Simulation summary

an extra La atom in amorphous Pd80Si20, relaxed from the largest voids, mean over sites
functional: r²SCAN
remark: not checked against measurements; a learned potential made the glass; other atoms move most in some hops
solution energy at the easiest hop's saddle (against bulk La): -0.91 eV

low quartz (silica), F_O-Hf_Si complex, spin state with total moment 0 μB for defect charge +1 and 1 μB for defect charge 0, metastable form of the defect at charge 0
functional: DD-r2SCAN
remark: it has rearranged away from the named sites; one charge is never the lowest (negative U)
transition level above valence band (+1/0): 7.82 eV
transition level below conduction band (+1/0): 2.76 eV

(0001) face of bare cobalt, ordered monolayer of the alkyne C8H6 (R-C≡CH → RCC* + ½ H2, R = phenyl), 4.76 × 10¹⁴ molecules/cm², 2 per cell
functional: r2SCAN+rVV10 on rev-vdW-DF2 geometries
remark: not checked against measurements
reaction energy per molecule (from the uncoated surface and the gas, negative if favourable): -2.28 eV
work function of the uncoated surface: 5.14 eV

InGaZnO₄ with an amorphous structure, O atom (bonded to 1 In and 3 Zn; 2.71 Å from the defect) at an O vacancy with one H 2.2 Å away (charge -1; as H on metal; the missing O was bonded to 1 Ga and 2 Zn; the metals nearest to the vacant site are Zn at 1.6 Å, Ga at 1.7 Å, Zn at 1.7 Å, Zn at 2.7 Å and Zn at 3.3 Å)
functional: r²SCAN
remark: such values missed their lab check; a learned potential made the glass; it may ionize in a larger cell; metals trap two of the electrons, and in HSE06 such forms are almost never as stable as charge +1; the sign means little, as η is near 1
quadrupole coupling C_Q of ¹⁷O: 1.93 MHz
field-gradient asymmetry η: 0.97

SiCl₄* dissociation into SiCl₃* and Cl* on Si-terminated Mo₃Si(110) with 14.8 preadsorbed F atoms per nm², in-plane cell area 1.35 nm²
functional: RPBE//rev-vdW-DF2
remark: the layer has a lower arrangement that the search missed; the barrier may be too high, as the path starts above the reactants' lowest state; the surface itself rearranges; the layer rearranges into a higher form than its reference, and a lower one may exist; may include a further rebuilding of the surface; no saddle was found on the path; the clean surface's value is doubtful
energy of the proposed path's top less that on the clean surface, both relative to the gas: 2.80 eV

aqueous-phase [Cu(C₅H₇O₂)₂]−, distorted trigonal planar, singlet, ligand bound by 1 C and 2 carbonyl O; ligand, in any protonation state: acetylacetonate
functional: B3LYP-D4/C-PCM with no outer waters
zero-point energy: 579.4 kJ/mol
coordination number of Cu: 3

Hf0.5Zr0.5O2/SiO2 on Si(001), O atom (bonded to 2 Si at 1.67 Å with an angle of 164°; 2.7 Å from the defect's centre; 2.8 Å into the amorphous SiO2 from the Si/SiO2 interface at the channel's lower face) at interstitial H (charge +1; 2.8 Å into the amorphous SiO2 from the SiO2/Hf0.5Zr0.5O2 interface nearest the channel's lower face) in a stack
functional: PBEsol ΔSCF on HSE06 geometries
remark: atoms' shifts narrowly missed their lab check; one small model of the interface
core-level O 1s binding-energy shift (relative to the mean line inside the amorphous SiO2 on the channel's upper face without the defect): 0.77 eV
initial-state part of the O 1s shift (relative to the mean line inside the amorphous SiO2 on the channel's upper face without the defect): 1.08 eV
final-state (screening) part of the O 1s shift (relative to the mean line inside the amorphous SiO2 on the channel's upper face without the defect): -0.31 eV

cyclo-[CH(CH₂CH₃)CH₂CH₂CH₂CH₂] on Al-terminated NiAl(100)
functional: optB88-vdW//rev-vdW-DF2
remark: the same calculation in rev-vdW-DF2 missed its lab check on binding energies
harmonic free energy of adsorption at 10 Pa (200 °C): 0.55 eV
harmonic free energy of adsorption at 10 Pa (300 °C): 0.80 eV
harmonic free energy of adsorption at 10 Pa (400 °C): 1.04 eV

HCN on Al/Ir-terminated IrAl(110) at an initial Al adatom coverage of 15.6 × 10¹⁴ cm⁻², in-plane cell area 1.02 nm²
functional: rev-vdW-DF2
remark: this method missed its lab check on clean surfaces
adsorption energy (negative if bound): -1.71 eV
change in adsorption energy from the clean surface (positive if weaker): -0.46 eV

α-Al2O3 in R-3c, Zn on Al's site next to a vacancy of Al, charge -1, spin 3/2, about C1 symmetry, nucleus: O with 3 Al at 1.87 to 1.93 Å, 3.26 Å from the atom with the most spin
functional: r2SCAN on HSE06 geometries
remark: the ground state is unsure; in a test radical the isotropic part was over 25% off the all-electron value
isotropic ¹⁷O hyperfine coupling a: -29.9 MHz
axial ¹⁷O hyperfine coupling b (A∥ = a + 2b): -36.6 MHz

Ru(0001) with 1 ML of H in fcc sites, N atom (in a molecule with no bond to the surface; bonded to 2 C and Si) of intact adsorbed SiMe3(NEt2), adsorbed at a surface density of 0.99 × 10¹⁴ per cm²
functional: PBEsol ΔSCF on r2SCAN+rVV10 geometries
remark: not checked against measurements; at best metastable, as a reacted form is lower; the hole is probably overscreened in this small cell
core-level N 1s binding-energy shift (relative to N bonded to 2 C and Si in gaseous SiMe3(NEt2), after adding the adsorbate-free surface's work function): -0.75 eV

bare (010) surface of NiSi (space group Pnma, b < a and b < c), W atom (bonded to 5 Cl, and to 2 Si and 2 Ni of the surface) of intact adsorbed WCl5, adsorbed at a surface density of 0.89 × 10¹⁴ per cm²
functional: RPBE ΔSCF on r2SCAN+rVV10 geometries
remark: its lab check passed, but had no case like this; the thin slab distorts; the surface is metastable, as it has a lower form; its calibration, in a metal, may not carry over; at best metastable, as a reacted form is lower; about the mean of a spin-split line; less sure for a transition metal in a compound
core-level W 4f7/2 binding energy (from the Fermi level, calibrated to one measured line): 31.98 eV

parallel bilayer of CdI2-type ZnBr2 on PtSe2 sliding from AbC AbC to AbC BcA stacking, sites labeled bottom to top, uppercase for anions and lowercase for cations, strained to the same lattice parameter
functional: r2SCAN+rVV10
remark: not checked against measurements
lattice constant: 3.701 Å
biaxial strain of the PtSe2 layer: 0.36 %
biaxial strain of the CdI2-type ZnBr2 layer: -0.63 %
change in the electrostatic potential step (vacuum above minus below): -58.5 mV
switchable 2D polarization (half the magnitude of the change in the vertical dipole per area): 0.259 pC/m
interlayer binding energy (in AbC BcA stacking): 15.12 meV/Å²

the reaction Ni(tmeda)Cl2(g) + 2 Al(C2H5)3(g) → Ni(s) + 2 Al(C2H5)2Cl(g) + tmeda(g) + C2H4(g) + C2H6(g), tmeda: tetramethylethylenediamine
functional: r2SCAN+rVV10//rev-vdW-DF2
remark: this method missed its lab check, putting depositions too far uphill
reaction free energy with each gas at 1 bar (200 °C): -2.50 eV
reaction free energy with each gas at 1 bar (300 °C): -2.81 eV
reaction free energy with each gas at 1 bar (400 °C): -3.10 eV

cubic strontium titanate in Pm3̄m, cubic, Nb_Sr
functional: HSE06
remark: less sure for a partly filled d or f shell; the host's gap is unsure
transition level above valence band (+3/+2): 2.76 eV
transition level below conduction band (+3/+2): 0.57 eV
transition level above valence band (+2/+1): 3.31 eV
transition level below conduction band (+2/+1): 0.02 eV

dissociation of adsorbed CH₃OH into adsorbed CH₃O and H on Rh(211) with 1.7 preadsorbed Cp ligands per nm², in-plane cell area 1.78 nm²
functional: r2SCAN+rVV10//rev-vdW-DF2
remark: the same calculation in rev-vdW-DF2 missed its lab check on clean surfaces' barriers; the search may have missed a lower arrangement of the layer; the slab's lower magnetic state isn't used
activation barrier from the adsorbed reactant: 0.57 eV
reverse activation barrier from the separately adsorbed products: 1.29 eV

amorphous In-Ga-Zn-O (In:Ga:Zn = 3:2:1), In atom (neighbours O at 2.08, 2.14, 2.22 and 2.33 Å; H at 1.76 Å; nearest metal Ga at 2.88 Å; 1.76 Å from the defect) at interstitial H (charge -1; as H on metal; nearest metals In at 1.8 Å, In at 2.2 Å, Ga at 3.0 Å, Zn at 3.6 Å and In at 3.7 Å)
functional: r²SCAN
remark: such values missed their lab check, which had only other elements; a learned potential made the glass; usually not the lowest form at this charge; includes a lasting rearrangement of the glass
quadrupole coupling C_Q of ¹¹⁵In: -227 MHz
field-gradient asymmetry η: 0.89

zinc-blende GaAs in F-43m, F on As's site, net spin 0 μB at charge +2 and 1 μB at charge +1
functional: HSE06 + one-dimensional multiphonon theory
remark: one charge is never the lowest (negative U); from an extrapolated curve; such values missed their lab check badly, and real capture can be far faster
direct multiphonon capture cross-section at 300 K (hole capture at charge +1): 3.5e-16 cm²
direct multiphonon capture cross-section at 150 K (hole capture at charge +1): 1.3e-16 cm²
direct multiphonon capture cross-section at 450 K (hole capture at charge +1): 4.6e-16 cm²
direct multiphonon capture coefficient at 300 K (hole capture at charge +1): 5.3e-09 cm³/s
activation energy of the capture cross-section near 300 K (hole capture at charge +1): 0.02 eV

B4 zinc oxide, Pb_Zn, charge +1, spin 1/2, about C3v symmetry, nucleus: Zn with 4 O at 1.95 to 2.01 Å, 3.31 Å from the atom with the most spin, mean of 3 alike
functional: HSE06
quadrupole coupling eQVzz/h of ⁶⁷Zn: 12.6 MHz
field-gradient asymmetry η: 0.68
net spin on the atom (in its Voronoi cell): 0.001 electrons
net s spin on the atom (in its PAW sphere): -0.001 electrons
net d spin on the atom (in its PAW sphere): 0.001 electrons

otherwise hydrogen-terminated Si(110) surface, band of the bend of H bonded to two Si (one mode per cell) at the reacting site after the step SiH2CH3* → SiH* + CH4(g) (at two bonded surface atoms (Si-SiH2CH3 and Si-H)), in-plane cell area of 1.3 nm²
functional: GGA-PBEsol
remark: not checked against measurements; the product may have lower forms
infrared intensity (per cell, field normal to the surface): 1.6 km/mol

bixbyite indium oxide, N_O-Si_In complex, energetically preferred configuration in each charge state
functional: HSE06
remark: not checked against measurements
lowest principal value of the elastic dipole (positive if it expands the crystal) (charge +4, Fermi level at the valence band top): 4.9 eV
middle principal value of the elastic dipole (positive if it expands the crystal) (charge +4, Fermi level at the valence band top): 9.8 eV
highest principal value of the elastic dipole (positive if it expands the crystal) (charge +4, Fermi level at the valence band top): 18.5 eV

orthorhombic (Pca2_1) Hf₀.₅Zr₀.₅O₂(001) ferroelectric capacitor with O-terminated IrO₂(100) electrodes at zero bias, 6 cation planes thick, ordered alloy, rutile IrO2 strained to fit the film, abrupt single-domain model, polarization counted from cubic fluorite, polarity named as it started, planes counted from the interface that the polarization points away from
functional: r2SCAN+rVV10
remark: not checked against measurements; the film distorted out of its phase
out-of-plane polar cation-anion offset in cation plane 2: -0.02 Å
out-of-plane polar cation-anion offset in cation plane 3: 0.11 Å
out-of-plane polar cation-anion offset in cation plane 4: 0.04 Å
out-of-plane polar cation-anion offset in cation plane 5: 0.11 Å

fluorinated monoclinic HfO2(-111), with 18.3 F per nm², ligand transfer F* + CCl4 → Cl* + CFCl3, which hands Cl to a top Hf atom (originally bonded to 5 F and 3 O), 1.31 nm² cell
functional: r2SCAN+rVV10
remark: this method missed its lab check on barriers; a lower path may exist; the starting site has a lower form; the surface is metastable, as it has a lower form
activation barrier (from the adsorbed state): 1.02 eV
transition-state energy (relative to the separated reactants): 0.55 eV
reverse barrier (from the adsorbed products): 0.13 eV

initially bare W(110), then modified (added O: 7.1 per nm²), recoil ejection of W from the surface, kick along the outward normal to the W atom, which has 10 W-W and 2 W-O bonds to the surface and lies 1.15 Å below the highest atom, 0.85 nm² cell at 0 K, one trajectory after a recoil of 14.09 eV
functional: r2SCAN molecular dynamics
gain in potential energy (at 140.06 fs): 10.99 eV
gain in potential energy (at 182.01 fs): 11.85 eV
gain in potential energy (at 232.31 fs): 11.78 eV
gain in potential energy (at 286.3 fs): 11.61 eV